First-principles data

formula & case & functional & remark & result \\
\hline
adsorbed SiCl$_{3}$ on Si-terminated Mo$_{3}$Si(110) carrying 4.4 pre-adsorbed Cl per nm² & 1.35 nm² of surface per periodic cell & rev-vdW-DF2 & - & smallest bond length between Si of the adsorbate and Mo of the surface 2.50 angstrom; smallest bond length between Cl of the adsorbate and Mo of the surface 2.58 angstrom; maximum Cl–Si bond distance in the adsorbate 2.28 angstrom \\
Si$_{2}$H$_{6}$ adsorbed on Mo(321) already carrying 6.3 Br adatoms per square nanometre & 1.11 nm² of surface per periodic cell & rev-vdW-DF2 & an adsorbed state may be short-lived; it may split as it lands & smallest bond length between Si of the adsorbate and Mo of the surface 2.50 angstrom; smallest bond length between H of the adsorbate and Mo of the surface 1.81 angstrom; maximum Si–H bond distance in the adsorbate 1.75 angstrom; adsorbate Si–Si bond length 2.44 angstrom \\